Computed values

| formula | space group | system | theory | remark | calculated band-gap energy [eV] |
|---|---|---|---|---|---|
| Ti$_2$N$_2$S | P$\bar{3}$m1 | same cell size and shape as Hf$_2$N$_2$S | HSE06 | doubtful | 0.45 |
| TiAlSb | P4/nmm | same cell size and shape as TiGaSb | HSE06 | - | 0.00 |